Computed values

Task: estimate the transition-state theory on r2SCAN+rVV10 result for tricarbonyl(trimethylenemethane)ruthenium adsorbed on a full inhibitor layer of butanethiol (bound by BuSH + F* → C4H9S* + HF; 4.2 per nm²), less one molecule per cell, on HfO₂ (amorphous, 6.7 surface F per nm²) (cell footprint 1.19 nm²) (remark: not checked against measurements; one patch of a glass that a learned potential made; the slab has a lower form; with estimated vibrations).
Answer: Arrhenius parameter Ea of molecular desorption at 250 °C 0.66 eV, base-10 logarithm of the Arrhenius A factor for non-dissociative desorption in s⁻¹ at 250 °C 17.6, log10 of the molecular desorption rate constant in s⁻¹ at 150 °C 9.6, log10 of the molecular desorption rate constant in s⁻¹ at 250 °C 11.2 and log10 of the molecular desorption rate constant in s⁻¹ at 350 °C 12.2

Q: What does transition-state theory on ωB97M-V//r2SCAN+rVV10 give for the reaction Ru(dmbd)(CO)3 → Ru(dmbd)(CO)2* + CO (Ru(dmbd)(CO)3 = tricarbonyl(2,3-dimethylbutadiene)ruthenium) on (0001) surface of β-Si₃N₄ bearing 6.0 chlorine atoms and 6.0 NH groups per square nanometer (cell footprint 1.50 nm², gas pressure set to 10 Pa) (remark: r2SCAN+rVV10 missed its lab check on sticking probabilities)?
A: The common logarithm of the net per-site reaction rate in s⁻¹ at 150 °C, competition from other reactions ignored is -13.0, the common logarithm of the net per-site reaction rate in s⁻¹ at 250 °C, competition from other reactions ignored is -10.6, the common logarithm of the net per-site reaction rate in s⁻¹ at 350 °C, competition from other reactions ignored is -8.9 and the common logarithm of the net per-site reaction rate in s⁻¹ at 450 °C, competition from other reactions ignored is -7.7.